Simulation summary

formula	space group	experimental value	functional	ρ_calc [g/cm^3]	cohesive energy E_c [eV per atom]
RbTi(CO3)2	P-4n2	-	r2SCAN+rVV10	2.92	5.81
zircon-type tantalum borate	-	density = 7.86 g/cm³ (behierite)	PBE	7.81	7.15